Computed values

formula	symmetry	case	method	remark	result
AgPdY$_{2}$	Fm$\bar{3}$m	-	r2SCAN	-	ρ$_{calc}$ 7.208 g/cm3; average nearest-neighbor distance 3.084 Å; length of lattice vector a 7.123 Å; avg. NN distance at the Y site (8 neighbors) 3.084 Å
CoO$_{6}$Sr$_{2}$V	Fm$\bar{3}$m	-	PBEsol	-	formation enthalpy -2.4 eV per atom
Hg$_{3}$La$_{2}$Pt$_{3}$	Amm2	(001) biaxial strain, ε = -1.6%	r2SCAN	-	average volume per atom 23 Å³ per atom
Ag$_{4}$Au$_{5}$Zn	P2/m	+1% [100] uniaxial strain	WC	-	computed bandgap 0.0 eV
MgLaCo2Sb2	P-3m1	-	PBEsol	-	formation enthalpy -0.5 eV per atom
IrAg2CuAl4	P3m1	+1% biaxial strain in the (0001) plane	BEEF-vdW	-	average volume per atom 17 Å³ per atom
BrH$_{3}$LiN	P2$_{1}$	-	OFR2	-	electron effective mass m* 0.45 m0
Ag$_{2}$Al$_{4}$IrPt	P4mm	uniaxial ε_[100] = +3%, ε$_{⊥}$ = 0	r2SCAN+SOC	-	DOS within ~0.2 eV of E$_{F}$ 0.300 states/eV per atom; ΔE vs. the undeformed cell 8.037 meV per atom; uniaxial stress (tension positive) 5.098 GPa
K5PtCuO2	P4/mmm	-	r2SCAN	-	average volume per atom 29 Å³ per atom
In6PAs5	C222	+2% biaxial strain in the (100) plane	SOGGA11	-	average volume per atom 29 Å³ per atom
C$_{4}$H$_{10}$N$_{2}$O$_{2}$	Pnma	(100) biaxial strain, ε = +0.8%	HSE06+D3	-	computed bandgap 6.2 eV
C12H12N2Te2	P-1	at 3 GPa	RS-DDH	-	computed lowest direct bandgap 2.577 eV
Mg2TaN3	C2/c	+1.5% uniaxial strain along [010]	mBEEF	-	average volume per atom 12 Å³ per atom
Br	Immm	-	rVV10	doubtful	relative energy E$_{rel}$ (reference: Cmce structure) 112.0 meV per atom
AsIn$_{2}$LiS$_{2}$	I$\bar{4}$m2	-	r2SCAN	-	direction-averaged hole mass m$_{h}$ (harmonic mean) 0.341 m0
Cs$_{2}$I$_{5}$OTa	I4mm	-	MACE-MPA-0 (machine-learned potential)	-	formation enthalpy -1.4 eV per atom